Computed values

r2SCAN+rVV10 gives Re_5 on clean distorted-cubic TaN(100) (lowest form found, unreacted with the surface) (remark: this method missed its lab check; rests on an intact structure that is metastable against reacting with the surface; the program warned about an electronic state; the slab's magnetism may be an artefact; a soft, vacancy-free slab, unlike the real crystal) an energy per atom to break the cluster up completely into isolated adatoms on the surface of 1.67 eV, an E_(N−1) + E1 − EN (adsorbed clusters and isolated adatom) of 2.92 eV, an energy per atom relative to the bulk metal of 2.04 eV, a per-atom atomization energy of the supported cluster, to free atoms and the bare surface of 5.92 eV and a reaction energy for dissociation into adsorbed fragments of 3 and 2 atoms of 3.71 eV.
r2SCAN+rVV10 predicts that Sn_4/h-BN monolayer (lowest form found, unreacted with the surface) (remark: this method missed its lab check) has an energy per atom to break the cluster up completely into isolated adatoms on the surface of 1.91 eV, an E_(N−1) + E1 − EN (adsorbed clusters and isolated adatom) of 3.19 eV, a per-atom atomization energy of the supported cluster, to free atoms and the bare surface of 2.46 eV and a reaction energy for dissociation into adsorbed fragments of 2 and 2 atoms of 3.96 eV.
DFT-PBEsol gives a cluster of 6 cobalt atoms on hydroxylated monoclinic HfO2(-111) with terminal and bridging OH densities of 2.3 and 2.3 per nm² (lowest form found, unreacted with the surface) (remark: the same calculation in r2SCAN+rVV10 missed its lab check; rests on an intact structure that is metastable against reacting with the surface) an energy per atom to break the cluster up completely into isolated adatoms on the surface of 0.93 eV, an E_(N−1) + E1 − EN (adsorbed clusters and isolated adatom) of 1.00 eV, an energy per atom relative to the bulk metal of 2.02 eV, a per-atom atomization energy of the supported cluster, to free atoms and the bare surface of 3.80 eV, a reaction energy for dissociation into adsorbed fragments of 4 and 2 atoms of 1.99 eV and a reaction energy for dissociation into adsorbed fragments of 3 and 3 atoms of 1.90 eV.
rev-vdW-DF2 predicts that the Mg_3 cluster on H-terminated 4H-SiC(0001) (one H per top-layer Si atom) (lowest form found, unreacted with the surface) (remark: the same calculation in r2SCAN+rVV10 missed its lab check) has an energy per atom to break the cluster up completely into isolated adatoms on the surface of 0.13 eV, an E_(N−1) + E1 − EN (adsorbed clusters and isolated adatom) of 0.31 eV, an energy per atom relative to the bulk metal of 1.12 eV and a per-atom atomization energy of the supported cluster, to free atoms and the bare surface of 0.26 eV.
r2SCAN+rVV10 predicts that Cu_5 on the (101) face of α-cristobalite SiO2, single silanol number 4.9 OH/nm² (lowest form found, unreacted with the surface) (remark: this method missed its lab check; may include a change of the surface itself; the intact adatom is only metastable; the flat form isn't level) has an energy per atom to break the cluster up completely into isolated adatoms on the surface of 1.45 eV and an E_(N−1) + E1 − EN (adsorbed clusters and isolated adatom) of 1.77 eV.
DFT-PBEsol predicts that a 6-atom Zn cluster on Ru(0001) covered by a full monolayer of H in fcc hollow sites (lowest form found, unreacted with the surface) (remark: the same calculation in r2SCAN+rVV10 missed its lab check; a larger cell may hold a lower, longer shape; rests on an intact structure that is metastable against reacting with the surface) has an energy per atom to break the cluster up completely into isolated adatoms on the surface of 0.54 eV, an E_(N−1) + E1 − EN (adsorbed clusters and isolated adatom) of 0.68 eV, an energy per atom relative to the bulk metal of 0.36 eV, a per-atom atomization energy of the supported cluster, to free atoms and the bare surface of 1.22 eV and a reaction energy for dissociation into adsorbed fragments of 3 and 3 atoms of 0.51 eV.
rev-vdW-DF2 gives Zn 4-atom cluster on dimerized Si(100)-(2×1) carrying a single H on every dimer atom (lowest form found, unreacted with the surface) (remark: the same calculation in r2SCAN+rVV10 missed its lab check) an energy per atom to break the cluster up completely into isolated adatoms on the surface of 0.08 eV, an E_(N−1) + E1 − EN (adsorbed clusters and isolated adatom) of 0.03 eV, an energy per atom relative to the bulk metal of 0.87 eV, a per-atom atomization energy of the supported cluster, to free atoms and the bare surface of 0.24 eV and a reaction energy for dissociation into adsorbed fragments of 2 and 2 atoms of 0.17 eV.
RPBE predicts that a 5-atom Au cluster on W(110), with half a layer of O in threefold hollows (2×1) (lowest form found, unreacted with the surface) (remark: the same calculation in r2SCAN+rVV10 missed its lab check; a larger cell may hold a lower, longer shape) has an energy per atom to break the cluster up completely into isolated adatoms on the surface of -0.03 eV, an E_(N−1) + E1 − EN (adsorbed clusters and isolated adatom) of -0.18 eV, an energy per atom relative to the bulk metal of 0.11 eV, a per-atom atomization energy of the supported cluster, to free atoms and the bare surface of 2.35 eV and a reaction energy for dissociation into adsorbed fragments of 3 and 2 atoms of -0.39 eV.
HSE06+D3(BJ)//r2SCAN+rVV10 gives a 6-atom Mn cluster on clean beta-phase Si3N4(0001) (lowest form found, unreacted with the surface) (remark: the same calculation in r2SCAN+rVV10 missed its lab check; the program warned about an electronic state; the surface is metastable, as it has a lower form; the flat form isn't level) an energy per atom to break the cluster up completely into isolated adatoms on the surface of -0.73 eV, a per-atom atomization energy of the supported cluster, to free atoms and the bare surface of 3.42 eV and a reaction energy for dissociation into adsorbed fragments of 4 and 2 atoms of -1.09 eV.